Simulation summary

According to r2SCAN + T-matrix and Boltzmann transport, an In(C) center in 4H-SiC (4H, C(h) site, charge state +1, 2 unpaired electrons, free-carrier scattering neglected, defect concentration 1×10²⁰ cm⁻³) (remark: this method missed its lab check on dopants that give free carriers; the defect's scattering is probably a little low; leaves out scattering by the defect's spin or reorientation) has an average rate of phonon scattering by defects at 2 THz of 3.8 ns⁻¹, an average rate of phonon scattering by defects at 3 THz of 550 ns⁻¹, an average rate of phonon scattering by defects at 4 THz of 190 ns⁻¹, an average rate of phonon scattering by defects at 6 THz of 160 ns⁻¹, an average rate of phonon scattering by defects at 8 THz of 210 ns⁻¹ and an average rate of phonon scattering by defects at 12 THz of 150 ns⁻¹.